DFT results

formula; symmetry; system; method; remark; result
a-InGaZnO4 at a low density of 5.24 g/cm³; -; "Ga atom (neighbours O at 1.89, 1.89, 1.97 and 2.01 Å; H at 1.62 Å; nearest metal Zn at 2.93 Å; 1.62 Å from the defect) at interstitial H (charge -1; as H on metal; nearest metals Ga at 1.6 Å, Zn at 2.4 Å, Zn at 2.4 Å, Zn at 2.8 Å and In at 3.0 Å)"; LAK ΔSCF on r2SCAN geometries; "not checked against measurements; a learned potential made the glass; usually not the lowest form at this charge; without the cell's charged background, about 0.2 eV higher per unit of positive charge"; core-level Ga 2p binding-energy shift (relative to its element's mean in the defect-free film) -0.56 eV
dried non-crystalline SiO2 with strained, surface-exposed Si and free OH at an areal density of 1.4 nm⁻²; -; "C atom (bonded to 2 H and 2 C; C-C 1.52 Å) of intact adsorbed BuPO3H2, at a coverage of 0.69/nm²"; r2SCAN on r2SCAN+rVV10 geometries; "one small patch, and a learned potential made the glass; the surface is metastable, as it has a lower form; at best metastable, as a reacted form is lower"; "Bader charge of C (ground state) 0.12 e; Bader charge of C (with the core hole, counting its charge) -1.07 e; adsorbate's gain of Bader electrons with the core hole (which overstates the charge transfer) 0.05"
gas-phase reaction Ru(dmap)3 + H2O → Ru(OH)(dmap)2 + Hdmap; -; dmap: 1-dimethylamino-2-propoxo; transition-state theory on ωB97M(2)//PBE0-D3(BJ); "not checked against measurements; the saddle lies below the separated products; the reactants first form a complex; the barrier from the reactants' complex may be much higher"; "log10 of the rate per molecule in s⁻¹ under 100 Pa of the co-reactant (200 °C) 3.2; log10 of the rate per molecule in s⁻¹ under 100 Pa of the co-reactant (300 °C) 3.0; log10 of the rate per molecule in s⁻¹ under 100 Pa of the co-reactant (400 °C) 2.9"
bare Ru(0001); -; "reaction RuO4 → RuO3* + O* at a full inhibitor layer of N,N-dimethylaniline (bound by PhNMe2 → C8H10N* + ½ H2; 1.9 per nm²), 1.57 nm² cell"; optB88-vdW//r2SCAN+rVV10; "not checked against measurements; its electronic state is in doubt; other bonds change too; the inhibitors move aside, over an unknown barrier"; reaction energy (from the separated reactants to the adsorbed products) -3.74 eV
p(2×1)-O/Mo(110) (0.5 ML, threefold hollow); -; "C atom (in CH3; bonded to 3 H, and to 3 Mo of the surface) of reacted AlMe3 (split into C2H6Al (on O) and CH3 (on Mo)), at a coverage of 0.89/nm²"; r2SCAN ΔSCF on r2SCAN+rVV10 geometries; "not checked against measurements; other products may be lower"; "core-level C 1s binding-energy shift (relative to C bonded to 3 H and Al in gaseous AlMe3, after adding the adsorbate-free surface's work function) -0.65 eV; initial-state part of the C 1s shift (relative to C bonded to 3 H and Al in gaseous AlMe3, after adding the adsorbate-free surface's work function) 2.39 eV; final-state (screening) part of the C 1s shift (relative to C bonded to 3 H and Al in gaseous AlMe3, after adding the adsorbate-free surface's work function) -3.04 eV"
gas-phase dissociative electron attachment e⁻ + TaCl(OEt) → Ta(OEt)⁻ + Cl; -; -; PBE0-D3(BJ)//ωB97X-D3(BJ); "not checked against measurements; a ground state's spin is unsure"; thermochemical threshold energy at 0 K 5.01 eV
monoclinic hafnium dioxide; P2_1/c; Sn_Hf–V_O complex, charge -1, spin 1/2, on the O site with 3 Hf at a mean 2.08 Å, about C1 symmetry, nucleus: O with 3 Hf at 2.07 to 2.15 Å, 2.89 Å from the atom with the most spin; r2SCAN on HSE06 geometries; in a test radical the isotropic part was over 25% off the all-electron value; "isotropic ¹⁷O hyperfine coupling a -24.7 MHz; axial ¹⁷O hyperfine coupling b (A∥ = a + 2b) -2.75 MHz"
COOH* → CO* + OH* on Co/Si-terminated CoSi2(110); -; -; harmonic transition-state theory on r2SCAN+rVV10//rev-vdW-DF2; "the same calculation in rev-vdW-DF2 missed its lab check on barriers; the saddle is mainly another motion than the bond's breaking"; "log10 of the forward rate constant in s⁻¹ (200 °C) 3.0; log10 of the forward rate constant in s⁻¹ (300 °C) 4.9; log10 of the forward rate constant in s⁻¹ (400 °C) 6.2; log10 of the backward rate constant in s⁻¹ (300 °C, per site at unit coverages) -6.5"